Calculated properties

When Co3RhAs4P4 (P1) is calculated with r²SCAN0 (remark: doubtful: it includes the strain energy of another functional's geometry), the energy of mixing from RhAsP and CoAsP in the P21/c structure is 16.52 meV/atom.